Simulation summary

Q: What does PBEsol + non-self-consistent spin-orbit coupling on rescaled r2SCAN geometries give for a free-standing 2.35 nm thick (110) film of niobium (Nb) (Im3̄m, cubic) (at 300 K, for charge transport in the [11̄1̄] direction in a slab of 10 atomic planes) (remark: not checked against measurements)?
A: The ballistic conductance per width (Fermi level shifted by -0.2 eV) is 47.8 G₀/nm, the ballistic conductance per width (Fermi level shifted by -0.1 eV) is 45.8 G₀/nm, the ballistic conductance per width (Fermi level shifted by +0.1 eV) is 41.8 G₀/nm and the ballistic conductance per width (Fermi level shifted by +0.2 eV) is 39.1 G₀/nm.

Task: estimate the PBEsol on rescaled r2SCAN geometries result for a free-standing 1.38 nm thick (111) film of aluminum (Al) (Fm3̄m, cubic) (at 300 K, for charge transport in the [12̄1] direction in a slab of 6 atomic planes) (remark: not checked against measurements).
Answer: ballistic conductance per width (Fermi level shifted by -0.2 eV) 24.2 G₀/nm, ballistic conductance per width (Fermi level shifted by -0.1 eV) 25.3 G₀/nm, ballistic conductance per width (Fermi level shifted by +0.1 eV) 24.0 G₀/nm and ballistic conductance per width (Fermi level shifted by +0.2 eV) 22.7 G₀/nm

Q: What does r2SCAN give for a free-standing 0.64 nm thick (001) film of TiSi2 (Fddd) (with a the shortest axis and c the longest, 3 atomic layers, with 5.1 F atoms/nm² adsorbed in an ordered layer on the top face, 300 K, current along [1-10]) (remark: not checked against measurements; magnetic here, unlike the bulk, perhaps spuriously; functionals differ widely on its moments)?
A: The ballistic conductance per width (Fermi level shifted by -0.2 eV) is 2.89 G₀/nm, the ballistic conductance per width (Fermi level shifted by -0.1 eV) is 2.51 G₀/nm, the ballistic conductance per width (Fermi level shifted by +0.1 eV) is 3.68 G₀/nm and the ballistic conductance per width (Fermi level shifted by +0.2 eV) is 4.52 G₀/nm.

Q: What does RPBE on rescaled r2SCAN geometries give for a free-standing 0.71 nm thick (110) film of copper dialuminide (CuAl₂) (I4/mcm, tetragonal) (7 atomic layers thick, terminated on each side by Al 0.77 Å above the next Cu plane before relaxation, current in the [001] direction at 300 K) (remark: not checked against measurements)?
A: The ballistic conductance per width (Fermi level shifted by -0.2 eV) is 9.04 G₀/nm, the ballistic conductance per width (Fermi level shifted by -0.1 eV) is 8.95 G₀/nm, the ballistic conductance per width (Fermi level shifted by +0.1 eV) is 8.63 G₀/nm and the ballistic conductance per width (Fermi level shifted by +0.2 eV) is 8.63 G₀/nm.

Q: What does PBEsol on rescaled r2SCAN geometries give for a free-standing 1.11 nm thick (0001) film of molybdenum phosphide (MoP) (P6̄m2, hexagonal) (7 atomic planes, Mo termination on each side, ordered N adsorption on the top surface at 5.5 atoms nm⁻², [11̄00] transport at 300 K) (remark: not checked against measurements)?
A: The ballistic conductance per width (Fermi level shifted by -0.2 eV) is 8.12 G₀/nm, the ballistic conductance per width (Fermi level shifted by -0.1 eV) is 8.07 G₀/nm, the ballistic conductance per width (Fermi level shifted by +0.1 eV) is 7.17 G₀/nm and the ballistic conductance per width (Fermi level shifted by +0.2 eV) is 6.39 G₀/nm.

Q: What does PBEsol on rescaled r2SCAN geometries give for a free-standing 1.24 nm thick (111) film of copper (Cu) (Fm3̄m, cubic) (6 layers of atoms, upper face decorated with ordered nitrogen adatoms (9 nm⁻²), J ∥ [101̄], T = 300 K) (remark: not checked against measurements)?
A: The ballistic conductance per width is 11.7 G₀/nm, the ballistic conductance per cross-sectional area is 0.734 ×10¹⁵ S/m², the ratio to the bulk's ballistic conductance per area is 0.621, the ratio to the bulk's conductivity (at the same constant relaxation time) is 0.388 and the ratio to the clean film's ballistic conductance (along the same crystal direction) is 0.603.

Q: What does PBEsol + non-self-consistent spin-orbit coupling on rescaled r2SCAN geometries give for a free-standing 0.93 nm thick (100) film of Mo₃Al (Pm3̄n, cubic) (7 atomic layers thick, two Al/Mo-terminated surfaces, T = 300 K, current parallel to the more resistive in-plane <100> axis) (remark: not checked against measurements)?
A: The ballistic conductance per width (Fermi level shifted by -0.2 eV) is 7.69 G₀/nm, the ballistic conductance per width (Fermi level shifted by -0.1 eV) is 7.72 G₀/nm, the ballistic conductance per width (Fermi level shifted by +0.1 eV) is 6.66 G₀/nm and the ballistic conductance per width (Fermi level shifted by +0.2 eV) is 7.26 G₀/nm.

Task: estimate the RPBE on rescaled PBEsol geometries result for a free-standing 0.8 nm thick (110) film of CoAl (Pm-3m) (4 atomic layers, with 8.9 H atoms/nm² adsorbed in an ordered layer on the top face, 300 K, current along [001]) (remark: not checked against measurements).
Answer: ballistic conductance per width (Fermi level shifted by -0.2 eV) 9.44 G₀/nm, ballistic conductance per width (Fermi level shifted by -0.1 eV) 8.34 G₀/nm, ballistic conductance per width (Fermi level shifted by +0.1 eV) 5.95 G₀/nm and ballistic conductance per width (Fermi level shifted by +0.2 eV) 6.03 G₀/nm

Task: estimate the PBEsol + non-self-consistent spin-orbit coupling on rescaled r2SCAN geometries result for a free-standing 2.96 nm thick (110) film of IrAl (Pm3̄m, cubic) (at 300 K, for charge transport in the [001] direction in a slab of 14 atomic planes) (remark: not checked against measurements).
Answer: ballistic conductance per width (Fermi level shifted by -0.2 eV) 16.5 G₀/nm, ballistic conductance per width (Fermi level shifted by -0.1 eV) 15.7 G₀/nm, ballistic conductance per width (Fermi level shifted by +0.1 eV) 15.4 G₀/nm and ballistic conductance per width (Fermi level shifted by +0.2 eV) 16.5 G₀/nm

Task: estimate the RPBE on rescaled r2SCAN geometries result for a free-standing 1.29 nm thick (100) film of nickel monoaluminide (NiAl) (Pm3̄m, cubic) (9 atomic planes, Al termination on each side, ordered H adsorption on the top surface at 6.1 atoms nm⁻², [011] transport at 300 K) (remark: not checked against measurements).
Answer: ballistic conductance per width (Fermi level shifted by -0.2 eV) 15.1 G₀/nm, ballistic conductance per width (Fermi level shifted by -0.1 eV) 15.2 G₀/nm, ballistic conductance per width (Fermi level shifted by +0.1 eV) 14.6 G₀/nm and ballistic conductance per width (Fermi level shifted by +0.2 eV) 14.2 G₀/nm

Q: What does r2SCAN give for a free-standing 0.45 nm thick (112) film of tantalum arsenide (TaAs) (I4₁md, tetragonal) (Ta-terminated upper face, dissimilar lower face, 4 atomic layers, I ∥ [111̄] at 300 K) (remark: not checked against measurements; gapped, so only thermal carriers conduct and the value is very unsure)?
A: The ballistic conductance per width is 0.0422 G₀/nm, the ballistic conductance per cross-sectional area is 0.0073 ×10¹⁵ S/m², the ratio to the bulk's ballistic conductance per area is 0.296 and the ratio to the bulk's conductivity (at the same constant relaxation time) is 0.165.

Q: What does r2SCAN give for a free-standing 1.81 nm thick (110) film of MoSi2 (I4/mmm) (8 atomic layers, with 5.6 H atoms/nm² adsorbed in an ordered layer on the top face, 300 K, current along [1-10]) (remark: not checked against measurements)?
A: The ballistic conductance per width (Fermi level shifted by -0.2 eV) is 7.22 G₀/nm, the ballistic conductance per width (Fermi level shifted by -0.1 eV) is 5.41 G₀/nm, the ballistic conductance per width (Fermi level shifted by +0.1 eV) is 6.74 G₀/nm and the ballistic conductance per width (Fermi level shifted by +0.2 eV) is 7.83 G₀/nm.

Q: What does PBEsol + non-self-consistent spin-orbit coupling on rescaled r2SCAN geometries give for a free-standing 1.16 nm thick (100) film of iridium (Ir) (Fm3̄m, cubic) (6 layers of atoms, upper face decorated with ordered nitrogen adatoms (6.7 nm⁻²), J ∥ [011], T = 300 K) (remark: not checked against measurements)?
A: The ballistic conductance per width is 16.8 G₀/nm, the ballistic conductance per cross-sectional area is 1.13 ×10¹⁵ S/m², the ratio to the bulk's ballistic conductance per area is 0.581, the ratio to the bulk's conductivity (at the same constant relaxation time) is 0.349 and the ratio to the clean film's ballistic conductance (along the same crystal direction) is 0.773.

Task: estimate the r2SCAN result for a free-standing 0.62 nm thick (111) film of NiSi2 (Fm-3m) (6 atomic layers, both faces Si-terminated and cut 0.78 Å above the next Ni layer, with 8 N atoms/nm² adsorbed in an ordered layer on the top face, 300 K, current along [10-1]) (remark: not checked against measurements; the adsorbed layer is unstable against desorbing as molecules).
Answer: ballistic conductance per width (Fermi level shifted by -0.2 eV) 3.94 G₀/nm, ballistic conductance per width (Fermi level shifted by -0.1 eV) 3.63 G₀/nm, ballistic conductance per width (Fermi level shifted by +0.1 eV) 3.27 G₀/nm and ballistic conductance per width (Fermi level shifted by +0.2 eV) 3.07 G₀/nm

Q: What does PBEsol on rescaled r2SCAN geometries give for a free-standing 0.5 nm thick (100) film of tantalum (Ta) (Im3̄m, cubic) (at 300 K, for charge transport in the [001] direction in a slab of 3 atomic planes) (remark: not checked against measurements)?
A: The ballistic conductance per width (Fermi level shifted by -0.2 eV) is 8.58 G₀/nm, the ballistic conductance per width (Fermi level shifted by -0.1 eV) is 8.11 G₀/nm, the ballistic conductance per width (Fermi level shifted by +0.1 eV) is 5.72 G₀/nm and the ballistic conductance per width (Fermi level shifted by +0.2 eV) is 4.18 G₀/nm.

Task: estimate the r2SCAN result for a free-standing 0.59 nm thick (101) film of tungsten disilicide (WSi₂) (I4/mmm, tetragonal) (6 atomic layers thick, terminated on each side by Si 0.99 Å above the next W plane before relaxation, current in the [11̄1̄] direction at 300 K) (remark: not checked against measurements).
Answer: ballistic conductance per width 5.72 G₀/nm, ballistic conductance per cross-sectional area 0.745 ×10¹⁵ S/m², ratio to the bulk's ballistic conductance per area 4.89 and ratio to the bulk's conductivity (at the same constant relaxation time) 2.37

Q: What does PBEsol on rescaled r2SCAN geometries give for a free-standing 1.48 nm thick (100) film of titanium nitride (TiN) (Fm3̄m, cubic) (at 300 K, for charge transport in the [011] direction in a slab of 7 atomic planes) (remark: not checked against measurements)?
A: The ballistic conductance per width (Fermi level shifted by -0.2 eV) is 21.5 G₀/nm, the ballistic conductance per width (Fermi level shifted by -0.1 eV) is 22.9 G₀/nm, the ballistic conductance per width (Fermi level shifted by +0.1 eV) is 25.7 G₀/nm and the ballistic conductance per width (Fermi level shifted by +0.2 eV) is 27.4 G₀/nm.

Q: What does r2SCAN give for a free-standing 0.94 nm thick (110) film of rhodium metal (Rh) (Fm3̄m, cubic) (at 300 K, for charge transport in the [001] direction in a slab of 7 atomic planes) (remark: not checked against measurements; magnetic here, unlike the bulk, perhaps spuriously; functionals differ widely on its moments; another spin state competes)?
A: The ballistic conductance per width (Fermi level shifted by -0.2 eV) is 17.8 G₀/nm, the ballistic conductance per width (Fermi level shifted by -0.1 eV) is 18.4 G₀/nm, the ballistic conductance per width (Fermi level shifted by +0.1 eV) is 19.6 G₀/nm and the ballistic conductance per width (Fermi level shifted by +0.2 eV) is 19.4 G₀/nm.

Task: estimate the r2SCAN result for a free-standing 0.64 nm thick (0001) film of ruthenium (Ru) (P6₃/mmc, hexagonal) (3 layers of atoms, upper face decorated with ordered nitrogen adatoms (7.9 nm⁻²), J ∥ [112̄0], T = 300 K) (remark: not checked against measurements).
Answer: ballistic conductance per width (Fermi level shifted by -0.2 eV) 10.6 G₀/nm, ballistic conductance per width (Fermi level shifted by -0.1 eV) 11.4 G₀/nm, ballistic conductance per width (Fermi level shifted by +0.1 eV) 11.2 G₀/nm and ballistic conductance per width (Fermi level shifted by +0.2 eV) 11.0 G₀/nm

Q: What does PBEsol on rescaled r2SCAN geometries give for a free-standing 0.75 nm thick (110) film of CoSi2 (Fm-3m) (4 atomic layers, with 5 H atoms/nm² adsorbed in an ordered layer on the top face, 300 K, current along [1-10]) (remark: not checked against measurements)?
A: The ballistic conductance per width is 6.56 G₀/nm, the ballistic conductance per cross-sectional area is 0.676 ×10¹⁵ S/m², the ratio to the bulk's ballistic conductance per area is 0.841, the ratio to the bulk's conductivity (at the same constant relaxation time) is 0.475 and the ratio to the clean film's ballistic conductance (along the same crystal direction) is 0.898.

Task: estimate the r2SCAN result for a free-standing 0.62 nm thick (110) film of cobalt monosilicide (CoSi) (P2₁3, cubic) (12 atomic layers thick, Si termination on both surfaces, each cut 0.58 Å above the underlying Co/Si plane, T = 300 K, I ∥ [11̄0]) (remark: not checked against measurements; magnetic here, unlike the bulk, perhaps spuriously; functionals differ widely on its moments).
Answer: ballistic conductance per width (Fermi level shifted by -0.2 eV) 1.90 G₀/nm, ballistic conductance per width (Fermi level shifted by -0.1 eV) 1.49 G₀/nm, ballistic conductance per width (Fermi level shifted by +0.1 eV) 1.22 G₀/nm and ballistic conductance per width (Fermi level shifted by +0.2 eV) 1.85 G₀/nm

Q: What does PBEsol give for a free-standing 0.4 nm thick (0001) film of cobalt (Co) (P6₃/mmc, hexagonal) (at 300 K, for charge transport in the [112̄0] direction in a slab of 2 atomic planes) (remark: not checked against measurements)?
A: The ballistic conductance per width is 6.62 G₀/nm, the ballistic conductance per cross-sectional area is 1.29 ×10¹⁵ S/m², the ratio to the bulk's ballistic conductance per area is 1.16, the ratio to the bulk's conductivity (at the same constant relaxation time) is 1.31 and the share of the ballistic conductance in the majority spin channel is 45 %.

Q: What does RPBE on rescaled r2SCAN geometries give for a free-standing 1.76 nm thick (11-20) film of tantalum nitride (TaN) (P6̄m2, hexagonal) (at 300 K, for charge transport in the [11̄00] direction in a slab of 12 atomic planes) (remark: not checked against measurements)?
A: The ballistic conductance per width is 2.42 G₀/nm, the ballistic conductance per cross-sectional area is 0.106 ×10¹⁵ S/m², the ratio to the bulk's ballistic conductance per area is 2.55, the ratio to the bulk's conductivity (at the same constant relaxation time) is 1.56 and the share of the ballistic conductance in the majority spin channel is 64 %.

Task: estimate the r2SCAN result for a free-standing 2.95 nm thick (110) film of ruthenium aluminide (RuAl) (Pm3̄m, cubic) (at 300 K, for charge transport in the [001] direction in a slab of 14 atomic planes) (remark: not checked against measurements; magnetic here, unlike the bulk, perhaps spuriously; functionals differ widely on its moments).
Answer: ballistic conductance per width 45.0 G₀/nm, ballistic conductance per cross-sectional area 1.18 ×10¹⁵ S/m², ratio to the bulk's ballistic conductance per area 0.931, ratio to the bulk's conductivity (at the same constant relaxation time) 0.804 and share of the ballistic conductance in the majority spin channel 50 %